HSE predicts that Mg incorporated on the B sublattice adjacent to Si incorporated on the B sublattice in zinc-blende BN (most favourable atomic arrangement for each defect charge) (remark: a charge isn't stable at this strain; not checked against measurements) has an ε(+1/0) − E_VBM at +2% (001) biaxial strain, lowest-energy orientation of -0.059 eV.